Simulation summary

1. 8-MnP4 (C2/c), Nb-for-Mn substitution: the study of a defect (r²SCAN, along one configuration coordinate) defect luminescence FWHM at 300 K 0.20 eV, Huang–Rhys parameter S of the defect center 2.3
2. Sr2Sc2O5 (C2/m), vanadium-for-Sc substitution: the study of a defect (r²SCAN, along one configuration coordinate) defect luminescence FWHM at 300 K 0.71 eV, Huang–Rhys parameter S of the defect center 13.3
3. Cd4ZnS5 (R3m), Si-for-S substitution: the study of a defect (r²SCAN, along one configuration coordinate) defect luminescence FWHM at 300 K 0.45 eV, Huang–Rhys parameter S of the defect center 29.7
4. Ca7V3N9 (P21/m), Sn-for-vanadium substitution: the study of a defect (r²SCAN, along one configuration coordinate) defect luminescence FWHM at 300 K 0.40 eV, Huang–Rhys parameter S of the defect center 5.3
5. Ag2HgSiTe2Se2 (C2), Bi-for-Te substitution: the study of a defect (r²SCAN+rVV10, along one configuration coordinate) defect luminescence FWHM at 300 K 0.26 eV, Huang–Rhys parameter S of the defect center 12.8
6. β-Ga2O3 (C2/m), N on O's site: the study of a defect (r²SCAN, along one configuration coordinate) defect luminescence FWHM at 300 K 0.63 eV, Huang–Rhys parameter S of the defect center 17.8
7. M'-YTaO4, Ga-for-Ta substitution: the study of a defect (r²SCAN, along one configuration coordinate) defect luminescence FWHM at 300 K 0.67 eV, Huang–Rhys parameter S of the defect center 26.2
8. Ga2Te3 (Cc), Cr-for-Ga substitution: the study of a defect (r²SCAN+rVV10, along one configuration coordinate) defect luminescence FWHM at 300 K 0.22 eV, Huang–Rhys parameter S of the defect center 9.4
9. Sr4Ti3O10 (I4/mmm), Cs on Sr's site: the study of a defect (r²SCAN, along one configuration coordinate) defect luminescence FWHM at 300 K 0.72 eV, Huang–Rhys parameter S of the defect center 22.3
10. CdZn4Te5 (P3m1), Au-for-Cd substitution: the study of a defect (r²SCAN+rVV10, along one configuration coordinate) defect luminescence FWHM at 300 K 0.23 eV, Huang–Rhys parameter S of the defect center 9.6
11. GaGeO3 (P-31m), Sb-for-Ge substitution: the study of a defect (r²SCAN, along one configuration coordinate) defect luminescence FWHM at 300 K 0.74 eV, Huang–Rhys parameter S of the defect center 22.3
12. scheelite HfGeO4, In-for-Ge substitution: the study of a defect (r²SCAN, along one configuration coordinate) defect luminescence FWHM at 300 K 0.65 eV, Huang–Rhys parameter S of the defect center 19.3